{"formula": "Co₄NiVS₈", "sg": "R3m, #160", "case": "+3% equibiaxial strain in (0001)", "xc": "MACE-MPA-0 (machine-learned potential)", "energy difference ΔE with respect to the unstrained lattice [meV/atom]": 14.73, "avg. in-plane stress (+ = tension) [GPa]": 5.217}
{"formula": "Co₄Ni₃Ga", "sg": "I4/mmm, #139", "case": "(001) biaxial strain, ε∥ = +1%, ε⊥ = 0", "xc": "PET-OMat-S (machine-learned potential)", "energy difference ΔE with respect to the unstrained lattice [meV/atom]": 2.709, "avg. in-plane stress (+ = tension) [GPa]": 3.810}
{"formula": "MgPd4Ag4", "sg": "I4/mmm", "case": "+3% biaxial strain in the (110) plane", "xc": "EAM (force field)", "energy difference ΔE with respect to the unstrained lattice [meV/atom]": 6.736, "avg. in-plane stress (+ = tension) [GPa]": 1.934}
{"formula": "Pb₂ScBiO₆", "sg": "R3̄, #148", "case": "[0001] axis strained uniaxially by -0.75%", "xc": "DFT-PBEsol", "energy difference ΔE with respect to the unstrained lattice [meV/atom]": 0.366, "longitudinal stress in uniaxial tension (+) or compression (−) [GPa]": -0.901}
{"formula": "W₄Ta₃Mo₉", "sg": "Pm3̄m, #221", "case": "(110) biaxial strain, ε∥ = +2.4%, ε⊥ = 0", "xc": "EAM (force field)", "energy difference ΔE with respect to the unstrained lattice [meV/atom]": 33.97, "avg. in-plane stress (+ = tension) [GPa]": 13.36}
{"formula": "NbPt₃", "sg": "Pm3̄m, #221", "case": "[001] axis strained uniaxially by +0.75%", "xc": "MACE-MPA-0 (machine-learned potential)", "energy difference ΔE with respect to the unstrained lattice [meV/atom]": 0.510, "longitudinal stress in uniaxial tension (+) or compression (−) [GPa]": 1.350}
{"formula": "Au₆In₅Bi", "sg": "R32, #155", "case": "[11̄00] axis strained uniaxially by +4.5%", "xc": "hybrid DFT (HSE06)", "remark": "doubtful", "energy difference ΔE with respect to the unstrained lattice [meV/atom]": 5.567}
{"formula": "2H-BaNiO3", "sg": "P63/mmc", "case": "+1% biaxial strain in the (11-20) plane", "xc": "PET-OMAD-S+D3(BJ) (machine-learned potential)", "energy difference ΔE with respect to the unstrained lattice [meV/atom]": 1.664, "avg. in-plane stress (+ = tension) [GPa]": 2.049}
{"formula": "Ba₂LaTaO₆", "sg": "P2₁/c, #14", "case": "sheared by +6.75% between the [001] and [010] axes", "xc": "MACE-MPA-0 (machine-learned potential)", "energy difference ΔE with respect to the unstrained lattice [meV/atom]": 9.400, "stress in shear [GPa]": 2.962}
{"formula": "ScAgHfS₄", "sg": "Imma, #74", "case": "[010] axis strained uniaxially by -1%", "xc": "DFT (r2SCAN)", "energy difference ΔE with respect to the unstrained lattice [meV/atom]": 0.471, "longitudinal stress in uniaxial tension (+) or compression (−) [GPa]": -0.654}
{"formula": "SnC2O4", "sg": "C2/c", "case": "-1% biaxial strain in the (001) plane", "xc": "rev-vdW-DF2", "energy difference ΔE with respect to the unstrained lattice [meV/atom]": 0.596, "avg. in-plane stress (+ = tension) [GPa]": -0.472}
{"formula": "KNa₂YCl₆", "sg": "R3, #146", "case": "(0001) biaxial strain, ε∥ = +3%, ε⊥ = 0", "xc": "MACE-MPA-0 (machine-learned potential)", "energy difference ΔE with respect to the unstrained lattice [meV/atom]": 6.092, "avg. in-plane stress (+ = tension) [GPa]": 1.012}
{"formula": "Cu₄BeZnGe₂Se₆Te₂", "sg": "Pm, #6", "case": "(001) biaxial strain, ε∥ = +1.6%, ε⊥ = 0", "xc": "BEEF-vdW", "energy difference ΔE with respect to the unstrained lattice [meV/atom]": 4.340, "avg. in-plane stress (+ = tension) [GPa]": 1.830}
{"formula": "4H-ZnS", "sg": "P6₃mc, #186", "case": "sheared by +1.8% between the [0001] and [11̄00] axes", "xc": "Stillinger-Weber (force field)", "energy difference ΔE with respect to the unstrained lattice [meV/atom]": 0.413, "stress in shear [GPa]": 0.378}
{"formula": "WPd3Cu2", "sg": "P4/mmm", "case": "+2% biaxial strain in the (001) plane, other dimensions held", "xc": "EAM (force field)", "energy difference ΔE with respect to the unstrained lattice [meV/atom]": 11.13, "avg. in-plane stress (+ = tension) [GPa]": 5.863}
{"formula": "AgZn₅", "sg": "Cmmm, #65", "case": "-2.4% equibiaxial strain in (001)", "xc": "PET-OMat-S (machine-learned potential)", "energy difference ΔE with respect to the unstrained lattice [meV/atom]": 2.649, "avg. in-plane stress (+ = tension) [GPa]": -1.397}
{"formula": "Ta₂CoIrGe₂", "sg": "Pmc2₁, #26", "case": "(100) biaxial strain, ε∥ = +2.4%, ε⊥ = 0", "xc": "MACE-MPA-0 (machine-learned potential)", "energy difference ΔE with respect to the unstrained lattice [meV/atom]": 28.62, "avg. in-plane stress (+ = tension) [GPa]": 11.87}
{"formula": "Mn₂FeAl₃", "sg": "P4/mmm, #123", "case": "-2% equibiaxial strain in (001)", "xc": "DFT-PBEsol", "remark": "doubtful", "energy difference ΔE with respect to the unstrained lattice [meV/atom]": 6.844}
{"formula": "HgZn4S3Se2", "sg": "Imm2", "case": "+1.2% biaxial strain in the (100) plane", "xc": "DFT (r2SCAN)", "energy difference ΔE with respect to the unstrained lattice [meV/atom]": 2.342, "avg. in-plane stress (+ = tension) [GPa]": 1.491}
{"formula": "wurtz-stannite AgCd₂GaS₄", "case": "(001) biaxial strain, ε∥ = -4.5%, ε⊥ = 0", "xc": "MACE-MPA-0 (machine-learned potential)", "energy difference ΔE with respect to the unstrained lattice [meV/atom]": 40.05, "avg. in-plane stress (+ = tension) [GPa]": -6.407}
{"formula": "CuInBr₄", "sg": "C2/m, #12", "case": "-1.2% equibiaxial strain in (100)", "xc": "r2SCAN+D3(BJ)", "energy difference ΔE with respect to the unstrained lattice [meV/atom]": 1.921, "avg. in-plane stress (+ = tension) [GPa]": -0.912}
{"formula": "Zn₅Ir₆Al", "sg": "Immm, #71", "case": "[100] axis strained uniaxially by -1%", "xc": "SevenNet-0 (machine-learned potential)", "energy difference ΔE with respect to the unstrained lattice [meV/atom]": 0.494, "longitudinal stress in uniaxial tension (+) or compression (−) [GPa]": -1.109}
{"formula": "Zr₃PdNiCuAl₃", "sg": "P6̄, #174", "case": "(112̄0) biaxial strain, ε∥ = +1.5%, ε⊥ = 0", "xc": "MACE-MPA-0 (machine-learned potential)", "energy difference ΔE with respect to the unstrained lattice [meV/atom]": 6.096, "avg. in-plane stress (+ = tension) [GPa]": 3.723}
{"formula": "Mg6Pd8SbAs", "sg": "P2/m", "case": "+1% biaxial strain in the (001) plane, other dimensions held", "xc": "PET-MAD-S 1.6 (machine-learned potential)", "energy difference ΔE with respect to the unstrained lattice [meV/atom]": 2.197, "avg. in-plane stress (+ = tension) [GPa]": 2.145}
{"formula": "Zn4InAlO7", "sg": "P63/mmc", "case": "-0.8% uniaxial strain along [1-100]", "xc": "MACE-MPA-0 (machine-learned potential)", "energy difference ΔE with respect to the unstrained lattice [meV/atom]": 0.331, "longitudinal stress in uniaxial tension (+) or compression (−) [GPa]": -1.104}
{"formula": "Hg₂Mg₃S₄Se", "sg": "R3m, #160", "case": "sheared by +4.5% between the [112̄0] and [0001] axes", "xc": "PET-OMAD-S (machine-learned potential)", "energy difference ΔE with respect to the unstrained lattice [meV/atom]": 1.963, "stress in shear [GPa]": 0.591}
{"formula": "MnFe3Co3Pt", "sg": "Pmm2", "case": "+2.4% biaxial strain in the (010) plane, other dimensions held", "xc": "MACE-MPA-0 (machine-learned potential)", "energy difference ΔE with respect to the unstrained lattice [meV/atom]": 17.23, "avg. in-plane stress (+ = tension) [GPa]": 8.798}
{"formula": "Ag₈Ni", "sg": "I4/mmm, #139", "case": "+3% equibiaxial strain in (001)", "xc": "EAM (force field)", "energy difference ΔE with respect to the unstrained lattice [meV/atom]": 6.779, "avg. in-plane stress (+ = tension) [GPa]": 1.949}
{"formula": "Mn₅ZnGa₄", "sg": "P4/mmm, #123", "case": "+1.6% equibiaxial strain in (001)", "xc": "SevenNet-0 (machine-learned potential)", "energy difference ΔE with respect to the unstrained lattice [meV/atom]": 2.111, "avg. in-plane stress (+ = tension) [GPa]": 1.539}
{"formula": "Sn2PtS6", "sg": "C2/m", "case": "-1.5% biaxial strain in the (001) plane", "xc": "r2SCAN+D3(BJ)", "energy difference ΔE with respect to the unstrained lattice [meV/atom]": 2.966, "avg. in-plane stress (+ = tension) [GPa]": -1.441}
{"formula": "Sr₂Zn₂As₃", "sg": "C2/m, #12", "case": "-1.2% equibiaxial strain in (001)", "xc": "DFT-PBEsol", "energy difference ΔE with respect to the unstrained lattice [meV/atom]": 2.661, "avg. in-plane stress (+ = tension) [GPa]": -1.382}
{"formula": "Ni₃Sn₄", "sg": "C2/m, #12", "case": "sheared by +4.5% between the [001] and [010] axes", "xc": "PET-OMAD-S (machine-learned potential)", "energy difference ΔE with respect to the unstrained lattice [meV/atom]": 5.841, "stress in shear [GPa]": 2.343}